With HSE06 hybrid DFT, we obtain for Al on Si's site near the interface of SiO2 on the polar faces of 4H-SiC (3.2 Å into the 4H-SiC from interface 1, the Si face, (0001), of 4H-SiC against SiO2, at a site bonded to 4 C) (remark: one site in one model) a total spin magnetic moment (q = -1) of 0.00 Bohr magnetons, a length of the shortest bond formed by the Al atom, with C, charge state -1 of 1.979 angstrom and an IAO charge of the Al atom, charge state -1 of 0.78 e.
With HSE06 hybrid DFT, we obtain for a vacant O site with 2 N occupying 2 adjacent O sites, near the amorphous HfO<sub>2</sub>/amorphous SiO<sub>2</sub> interface (z = 0.3 Å into amorphous HfO<sub>2</sub>, with z = 0 at interface 1) (remark: one site in one model; involves a charge at which two N have bonded as N2 or its anion; its depth differs with its charge) a total spin magnetic moment (q = +2) of 0.00 Bohr magnetons.
With HSE06 hybrid DFT, we obtain for zinc on the silicon site near the interface of a-SiO<sub>2</sub> on a-InGaZnO<sub>4</sub> (interface 1, depth 1.1 Å into a-SiO<sub>2</sub>, 4 oxygen neighbors) (remark: one site in one model) a total spin magnetic moment (q = +2) of 0.00 Bohr magnetons, a length of the shortest bond formed by the Zn atom, with O, charge state +2 of 1.800 angstrom and an IAO charge of the Zn atom, charge state +2 of 1.49 e.